Computed values

[DD-RSH-CAM] cubic aluminum phosphide, Zr substituting for Al (Zr_Al) (remark: this method missed its lab check on levels): ZPL (h⁺ capture at q = 0) = 1.95 eV, reorganization energy for hole capture by the q = 0 defect = 0.15 eV, average phonon energy for hole capture in charge state 0 = 49 meV, lower-bound estimate of the Huang–Rhys parameter S for hole trapping in charge state 0 = 3.0, classical activation energy for non-radiative capture of a hole by the defect with charge 0 = 5.55 eV, photoluminescence peak energy for radiative recombination of a valence-band hole with the defect in charge state 0 = 1.80 eV
[DD-RSH-CAM] 2H-tungsten disulfide (space group P6_3/mmc, No. 194), Br substituting for S (Br_S) (remark: this method missed its lab check on levels): ZPL (h⁺ capture at q = 0) = 1.11 eV, reorganization energy for hole capture by the q = 0 defect = 0.27 eV, average phonon energy for hole capture in charge state 0 = 21 meV, lower-bound estimate of the Huang–Rhys parameter S for hole trapping in charge state 0 = 12.7, classical activation energy for non-radiative capture of a hole by the defect with charge 0 = 0.66 eV, photoluminescence peak energy for radiative recombination of a valence-band hole with the defect in charge state 0 = 0.84 eV